At the MACE-MPA-0 (machine-learned potential) level, NaNbN2 [R-3m] (+2% uniaxial strain along [1-100], other dimensions held) shows a strain energy E_s of 4.795 meV per atom and a uniaxial stress (+ tensile, − compressive) of 6.085 GPa.
According to GFN1-xTB (tight binding), CdPb₃Se₄ [#12] (biaxial ε_∥ = -1.5%, (100) plane) has a strain energy E_s of 2.763 meV per atom and an average in-plane stress (tensile positive) of -1.173 GPa.
According to PBE, SnAu₂InAg [#156] (biaxial ε_∥ = +1.2%, (10-10) plane) (remark: doubtful) has a strain energy E_s of 0.727 meV per atom.
At the PET-OMAD-S (machine-learned potential) level, ordered Mg₀.₃₇₅Zn₀.₆₂₅S [#6] (biaxial ε_∥ = -2%, (100) plane) shows a strain energy E_s of 5.579 meV per atom and an average in-plane stress (tensile positive) of -2.196 GPa.
At the PBEsol level, α-B₆O (+0.8% [1-100] uniaxial strain) shows a strain energy E_s of 0.758 meV per atom and a uniaxial stress (+ tensile, − compressive) of 4.407 GPa.
At the MACE-MPA-0+D3(BJ) (machine-learned potential) level, HfZrGe2O8 [I-4] (-3% biaxial strain in the (001) plane, other dimensions held) shows a strain energy E_s of 35.08 meV per atom and an average in-plane stress (tensile positive) of -18.99 GPa.
According to r2SCAN, LaSO [#64] (+1.5% [100] uniaxial strain) has a strain energy E_s of 1.550 meV per atom and a uniaxial stress (+ tensile, − compressive) of 1.701 GPa.
According to SevenNet-0 (machine-learned potential), In3AsSb2 [P3m1] (+1.5% biaxial strain in the (0001) plane, other dimensions held) has a strain energy E_s of 3.982 meV per atom and an average in-plane stress (tensile positive) of 1.208 GPa.
At the PET-MAD-S 1.6 (machine-learned potential) level, Nb5Si3 [P63/mcm] (-3% biaxial strain in the (11-20) plane, other dimensions held) shows a strain energy E_s of 38.87 meV per atom and an average in-plane stress (tensile positive) of -13.76 GPa.
At the PET-OMat-S (machine-learned potential) level, ordered NbAs₀.₅P₀.₅ [#8] (+1% [001] uniaxial strain) shows a strain energy E_s of 1.060 meV per atom and a uniaxial stress (+ tensile, − compressive) of 1.964 GPa.
At the PET-OMat-S (machine-learned potential) level, TiWO₄ [#65] (biaxial ε_∥ = -1%, (010) plane) (remark: doubtful: it relaxed to a cell whose proportions differ from the given one's by over 8%) shows a strain energy E_s of 3.279 meV per atom and an average in-plane stress (tensile positive) of -4.774 GPa.
According to GFN1-xTB (tight binding), ordered Sn₀.₁₂₅Ge₀.₇₅Si₀.₁₂₅ [#156] (+3% [0001] uniaxial strain, lateral dimensions fixed) has a strain energy E_s of 8.427 meV per atom and a uniaxial stress (+ tensile, − compressive) of 3.490 GPa.
At the MACE-MPA-0 (machine-learned potential) level, Sn₂CdMgO₆ [#146] (+3% (0001) biaxial strain, out-of-plane dimension fixed) shows a strain energy E_s of 24.89 meV per atom and an average in-plane stress (tensile positive) of 9.981 GPa.
At the PET-MAD-S 1.6+D3(BJ) (machine-learned potential) level, Ni₃Y₂LuSb₃ [#156] (-2% [11-20] uniaxial strain) shows a strain energy E_s of 4.062 meV per atom and a uniaxial stress (+ tensile, − compressive) of -3.153 GPa.
According to PBE+D3(BJ), WMoS2Te2 [P-6m2] (+0.75% shear strain between [11-20] and [0001]) has a strain energy E_s of 0.092 meV per atom and a tangential stress of 0.193 GPa.
At the SevenNet-0 (machine-learned potential) level, rock-salt HfC (+1% (001) biaxial strain, out-of-plane dimension fixed) shows a strain energy E_s of 4.933 meV per atom and an average in-plane stress (tensile positive) of 6.108 GPa.